Simulation summary

With HSE06, we obtain for the carbon vacancy neighboring silicon-site phosphorus in 4H-SiC in P6_3mc, no. 186 (4H polytype, charge +2, spin 1/2, on the quasi-cubic site of C and the quasi-cubic site of Si, about C3v symmetry, nucleus: Si with 4 C at 1.87 to 1.93 Å, 3.05 Å from the atom with the most spin, mean of 3 alike) a Voronoi spin population of the atom of 0.019 electrons, a s contribution to the site's PAW-sphere spin magnetisation of 0.003 electrons, a N_p↑ − N_p↓ in the atom's PAW sphere of 0.010 electrons and a N_d↑ − N_d↓ in the atom's PAW sphere of 0.002 electrons.
Calculations on a vacancy of P in zinc-blende InP in F-43m (charge 0, spin 1/2, about D2d symmetry, nucleus: P with 4 In at 2.55 to 2.57 Å, 2.57 Å from the atom with the most spin, mean of 8 alike) with PBEsol on HSE06 geometries (remark: this charge is never the stable one; a mean over unlike nuclei or directions) yield a Voronoi spin population of the atom of 0.038 electrons.
With HSE06, we obtain for the silicon vacancy neighboring silicon-site boron in zinc-blende Si0.5Ge0.5 (an ordered alloy, charge 0, spin 1/2, about Cs symmetry, nucleus: Ge with 3 Si at 2.40 to 2.41 Å, with the most spin) a Voronoi spin population of the atom of 0.418 electrons, a s contribution to the site's PAW-sphere spin magnetisation of 0.051 electrons, a N_p↑ − N_p↓ in the atom's PAW sphere of 0.188 electrons and a N_d↑ − N_d↓ in the atom's PAW sphere of -0.001 electrons.
With PBEsol on HSE06 geometries, we obtain for interstitial manganese neighboring a substitutional boron dopant in Si (charge 0, spin 2, about Cs symmetry, nucleus: Si with 4 Si at 2.35 to 2.46 Å and 1 Mn at 2.46 Å, 2.46 Å from the atom with the most spin, mean of 2 alike) a Voronoi spin population of the atom of 0.103 electrons.